{"compound": "amorphous In2O3", "system": "O atom (bonded to 4 In; 3.36 Å from the defect) (the lower in coupling of 2 such) at an O vacancy with one H 2.1 Å away (charge -1; as H on metal; the missing O was bonded to 3 In; the metals nearest to the vacant site are In at 1.6 Å, In at 1.8 Å, In at 2.1 Å, In at 3.6 Å and In at 3.8 Å)", "method": "r2SCAN", "remark": "such values missed their lab check; a learned potential made the glass; it may ionize in a larger cell; metals trap two of the electrons, and in HSE06 such forms are almost never as stable as charge +1", "quadrupole coupling C_Q of ¹⁷O [MHz]": -1.96, "field-gradient asymmetry η": 0.44}
{"compound": "amorphous In-Ga-Zn oxide (In:Ga:Zn = 2:1:1)", "system": "O atom (bonded to 2 In and 1 Ga; 2.95 Å from the defect) at interstitial H (charge -1; as H on metal; nearest metals In at 1.8 Å, In at 2.7 Å, Zn at 2.8 Å, Zn at 2.9 Å and Zn at 3.5 Å)", "method": "r2SCAN", "remark": "such values missed their lab check; a learned potential made the glass; usually not the lowest form at this charge", "quadrupole coupling C_Q of ¹⁷O [MHz]": 5.55, "field-gradient asymmetry η": 0.21}
{"compound": "hydroxylated hexagonal La2O3(0001), with 10.0 OH per nm²", "system": "reaction O-H* + HfCp(NMe2)3 → O-Hf(C5H5)(NMe2)2* + HNMe2 (first ligand exchange), 1.20 nm² cell", "method": "HSE06-D3(BJ)//r²SCAN+rVV10", "remark": "r2SCAN+rVV10 missed its lab check on barriers", "activation barrier (from the adsorbed state) [eV]": 0.30, "transition-state energy (relative to the separated reactants) [eV]": -1.31, "reverse barrier (from the adsorbed products) [eV]": 0.82, "overall barrier (largest rise from any state to a later one, desorption included) [eV]": 0.30}
{"compound": "clean (111) surface of copper", "system": "surface Cu atom (bonded to 9 Cu, and to N and Co of the adsorbate; 0.1 Å below the adsorbate-free surface's top heavy atom) beside intact adsorbed Co(CO)3(NO), coverage 1.14 per nm²", "method": "r²SCAN+rVV10", "shortest bond length Cu-Cu [Å]": 2.44, "longest bond length Cu-Cu [Å]": 2.65, "bond length Cu-N (to the adsorbate) [Å]": 1.99, "bond length Cu-Co (to the adsorbate) [Å]": 2.48}